First-principles data

Within r2SCAN+rVV10, a t-HfO2 (100) slab in vacuum (P42/nmc, 4 cation layers) (Miller indices referred to a 3.6 × 3.6 × 5.2 Å cell, clean surface) (remark: not checked against measurements; the film left that phase as it relaxed, and what it became depends on the search) is found to have a mean d(M–O_3c) at the surface of 2.13 Å and an average Bader charge of 3-fold coordinated surface O of -1.31 e. a free-standing Hf0.5Zr0.5O2 slab (parent phase: polar orthorhombic Pca21, orientation: (111), cation layers: 3) (Ps along c, interleaved Hf and Zr atomic layers, each surface carrying 4 H2O and the positive one donating 1 H⁺ to the negative one, counts per 45 Å² cell) was studied in r2SCAN+rVV10 (remark: not checked against measurements), where its average bond length d_avg of O coordinated to 3 metal atoms at the surface with negative polarization charge equals 2.12 Å, its avg. O Bader charge (bound to 3 cations, negative polar face) equals -1.32 e, its average bond length d_avg of O coordinated to 4 metal atoms at the surface with negative polarization charge equals 2.18 Å, its avg. O Bader charge (bound to 4 cations, negative polar face) equals -1.33 e, its average cation–OH bond length for 1-fold coordinated OH on the negative polar surface equals 2.19 Å and its average Bader charge of OH coordinated to 1 cation on the negatively polarized surface equals -0.70 e. a free-standing ZrO2 slab (parent phase: polar orthorhombic Pca21, orientation: (111), cation layers: 5) (3 adsorbed H2O per face in a 46 Å² cell, negative face given 1 H⁺ taken from the positive face, polar direction c) was studied in r2SCAN+rVV10 (remark: not checked against measurements), where its mean M–(μ_3-O) bond distance on the face with positive bound charge equals 2.16 Å, its average Bader charge of 3-fold coordinated O on the positive polar surface equals -1.30 e, its mean M–(μ_4-O) bond distance on the face with positive bound charge equals 2.20 Å, its average Bader charge of 4-fold coordinated O on the positive polar surface equals -1.34 e, its ⟨d(M–OH)⟩ for OH bound to 1 cation on the P+ face equals 2.18 Å and its average QTAIM charge of OH with 1 cation neighbor at the surface with positive polarization charge equals -0.71 e.